First-principles data

vdW-DF-cx gives barium titanium oxide (Ba2Ti6O13) in C2/m an electronic DOS in a window of about ±0.4 eV centered on the Fermi energy of 0.312 states/eV per atom.
r²SCAN+D3(BJ)-ATM gives neutral Pd_Sn (site 2 of 3) in Sr-Pd-Cu-Sn compound Sr2PdCu3Sn4 in P-4m2 (30 atoms per supercell) an electronic DOS in a window of about ±0.4 eV centered on the Fermi energy of 0.409 states/eV per atom.
DFT (PBEsol) predicts that the Au-Al compound Au8Al in I4/mmm has an electronic DOS in a window of about ±0.4 eV centered on the Fermi energy of 0.326 states/eV per atom.
r²SCAN+D3(BJ)-ATM gives the Hf-Ti-Ta-Pd compound HfTiTaPd in P4mm an electronic DOS in a window of about ±0.4 eV centered on the Fermi energy of 0.856 states/eV per atom.